DFT results

Formula  System  Functional  Remark  Result
the gas-phase reaction Ga(OEt)3 + H2O → Ga(OH)(OEt)2 + EtOH  -  transition-state theory on ωB97M(2)//PBE0-D3(BJ)  not checked against measurements; the saddle lies below the separated products; the reactants first form a complex; the barrier from the reactants' complex may be much higher  log10 of the rate per molecule in s⁻¹ under 100 Pa of the co-reactant (200 °C) 5.7; log10 of the rate per molecule in s⁻¹ under 100 Pa of the co-reactant (300 °C) 5.1; log10 of the rate per molecule in s⁻¹ under 100 Pa of the co-reactant (400 °C) 4.7
gas-phase reaction In(acac)3 + HF → InF(acac)2 + Hacac  acac: acetylacetonato  transition-state theory on r²SCAN-D4//PBE0-D3(BJ)  not checked against measurements; the saddle lies below the separated products; the barrier from the reactants' complex may be much higher  log10 of the rate per molecule in s⁻¹ under 100 Pa of the co-reactant (200 °C) 2.3; log10 of the rate per molecule in s⁻¹ under 100 Pa of the co-reactant (300 °C) 2.3; log10 of the rate per molecule in s⁻¹ under 100 Pa of the co-reactant (400 °C) 2.3
gas-phase reaction SiMe3Cl + HF → SiMe2FCl + CH4  -  transition-state theory on PBE0-D3(BJ)  not checked against measurements; the barrier from the reactants' complex may be much higher  log10 of the rate per molecule in s⁻¹ under 100 Pa of the co-reactant (200 °C) -11.6; log10 of the rate per molecule in s⁻¹ under 100 Pa of the co-reactant (300 °C) -9.1; log10 of the rate per molecule in s⁻¹ under 100 Pa of the co-reactant (400 °C) -7.4
gas-phase reaction SiMe3Cl + H2O → SiMe3(OH) + HCl  -  transition-state theory on ωB97M(2)//PBE0-D3(BJ)  not checked against measurements; the barrier from the reactants' complex may be much higher  log10 of the rate per molecule in s⁻¹ under 100 Pa of the co-reactant (200 °C) -9.4; log10 of the rate per molecule in s⁻¹ under 100 Pa of the co-reactant (300 °C) -7.3; log10 of the rate per molecule in s⁻¹ under 100 Pa of the co-reactant (400 °C) -5.9
gas-phase reaction ReO3Me + HF → ReO3F + CH4  -  transition-state theory on r²SCAN-D4//PBE0-D3(BJ)  not checked against measurements; the barrier from the reactants' complex may be much higher  log10 of the rate per molecule in s⁻¹ under 100 Pa of the co-reactant (200 °C) -9.1; log10 of the rate per molecule in s⁻¹ under 100 Pa of the co-reactant (300 °C) -7.1; log10 of the rate per molecule in s⁻¹ under 100 Pa of the co-reactant (400 °C) -5.6
gas-phase reaction SiI4 + H2S → SiI3(SH) + HI  -  transition-state theory on ωB97M-V//PBE0-D3(BJ)  not checked against measurements; the barrier from the reactants' complex may be much higher  log10 of the rate per molecule in s⁻¹ under 100 Pa of the co-reactant (200 °C) -12.4; log10 of the rate per molecule in s⁻¹ under 100 Pa of the co-reactant (300 °C) -9.7; log10 of the rate per molecule in s⁻¹ under 100 Pa of the co-reactant (400 °C) -7.7
gas-phase reaction ZrCp(NMe2)3 + HF → ZrCpF(NMe2)2 + HNMe2  -  transition-state theory on ωB97M-V//PBE0-D3(BJ)  not checked against measurements; the reactants first form a complex; the barrier from the reactants' complex may be much higher  log10 of the rate per molecule in s⁻¹ under 100 Pa of the co-reactant (300 °C) 6.5; log10 of the rate per molecule in s⁻¹ under 100 Pa of the co-reactant (400 °C) 5.9
gas-phase reaction Zr(NMe2)4 + HF → ZrF(NMe2)3 + HNMe2  -  transition-state theory on CCSD(T)//PBE0-D3(BJ)  not checked against measurements; the reactants first form a complex; the barrier from the reactants' complex may be much higher  log10 of the rate per molecule in s⁻¹ under 100 Pa of the co-reactant (300 °C) 6.5; log10 of the rate per molecule in s⁻¹ under 100 Pa of the co-reactant (400 °C) 5.9
gas-phase reaction Y(EtCp)3 + H2O → Y(EtCp)2(OH) + EtCpH  -  transition-state theory on PBE0-D3(BJ)  not checked against measurements; the saddle lies below the separated products; the barrier from the reactants' complex may be much higher  log10 of the rate per molecule in s⁻¹ under 100 Pa of the co-reactant (200 °C) 1.7; log10 of the rate per molecule in s⁻¹ under 100 Pa of the co-reactant (300 °C) 1.7; log10 of the rate per molecule in s⁻¹ under 100 Pa of the co-reactant (400 °C) 1.8
gas-phase reaction MoBr5 + SiH4 → MoHBr4 + SiH3Br  -  transition-state theory on ωB97M(2)//PBE0-D3(BJ)  not checked against measurements  log10 of the rate per molecule in s⁻¹ under 100 Pa of the co-reactant (200 °C) -4.0; log10 of the rate per molecule in s⁻¹ under 100 Pa of the co-reactant (300 °C) -2.9; log10 of the rate per molecule in s⁻¹ under 100 Pa of the co-reactant (400 °C) -2.1
gas-phase reaction GeBr4 + H2S → GeBr3(SH) + HBr  -  transition-state theory on ωB97M(2)//PBE0-D3(BJ)  not checked against measurements; the barrier from the reactants' complex may be much higher  log10 of the rate per molecule in s⁻¹ under 100 Pa of the co-reactant (200 °C) -12.4; log10 of the rate per molecule in s⁻¹ under 100 Pa of the co-reactant (300 °C) -9.7; log10 of the rate per molecule in s⁻¹ under 100 Pa of the co-reactant (400 °C) -7.7
gas-phase reaction Mo(NtBu)2(StBu)2 + NH3 → Mo(NtBu)2(NH2)(StBu) + tBuSH  -  transition-state theory on PBE0-D3(BJ)  not checked against measurements; the barrier from the reactants' complex may be much higher  log10 of the rate per molecule in s⁻¹ under 100 Pa of the co-reactant (200 °C) -7.4; log10 of the rate per molecule in s⁻¹ under 100 Pa of the co-reactant (300 °C) -5.6; log10 of the rate per molecule in s⁻¹ under 100 Pa of the co-reactant (400 °C) -4.4
gas-phase reaction Ti(OtBu)4 + H2S → Ti(OtBu)3(SH) + tBuOH  -  transition-state theory on r²SCAN-D4//PBE0-D3(BJ)  not checked against measurements; the saddle lies below the separated products; the barrier from the reactants' complex may be much higher  log10 of the rate per molecule in s⁻¹ under 100 Pa of the co-reactant (200 °C) -1.3; log10 of the rate per molecule in s⁻¹ under 100 Pa of the co-reactant (300 °C) -0.8; log10 of the rate per molecule in s⁻¹ under 100 Pa of the co-reactant (400 °C) -0.4
gas-phase reaction Mo(iPrCp)2H2 + NH3 → Mo(iPrCp)2H(NH2) + H2  -  transition-state theory on ωB97M-V//PBE0-D3(BJ)  not checked against measurements; the barrier from the reactants' complex may be much higher  log10 of the rate per molecule in s⁻¹ under 100 Pa of the co-reactant (200 °C) -28.1; log10 of the rate per molecule in s⁻¹ under 100 Pa of the co-reactant (300 °C) -22.7; log10 of the rate per molecule in s⁻¹ under 100 Pa of the co-reactant (400 °C) -18.9
gas-phase reaction V(NMe2)4 + H2O → V(NMe2)3(OH) + HNMe2  -  transition-state theory on PBE0-D3(BJ)  not checked against measurements; the barrier from the reactants' complex may be much higher  log10 of the rate per molecule in s⁻¹ under 100 Pa of the co-reactant (200 °C) 0.5; log10 of the rate per molecule in s⁻¹ under 100 Pa of the co-reactant (300 °C) 0.9; log10 of the rate per molecule in s⁻¹ under 100 Pa of the co-reactant (400 °C) 1.2
gas-phase reaction RuCp(allyl)(CO) + H2 → RuCpH(CO) + propene  -  transition-state theory on CCSD(T)//PBE0-D3(BJ)  not checked against measurements; oxidative addition wasn't searched  log10 of the rate per molecule in s⁻¹ under 100 Pa of the co-reactant (200 °C) -17.8; log10 of the rate per molecule in s⁻¹ under 100 Pa of the co-reactant (300 °C) -13.9; log10 of the rate per molecule in s⁻¹ under 100 Pa of the co-reactant (400 °C) -11.2